Computed values

* Sc$_{4}$Ir$_{2}$Si, film with its surfaces parallel to the (0001) planes, ~15 Å thick, indexed on the ordered crystal's axes: DFT-LDA workfunction 2.86 eV
* In3Ga2Te5 (I4/mmm), (110) surface, 12.1 Å film: DFT-LDA workfunction 4.79 eV
* (10$\bar{1}$1)-oriented rhombohedral Co$_{3}$Ge$_{2}$ surface (#166), 4.2-Å-thick slab: DFT (PBEsol) workfunction 4.71 eV
* AgAuS2 (C2/m), (010) surface, 3.6 Å film: r²SCAN+SOC workfunction 5.97 eV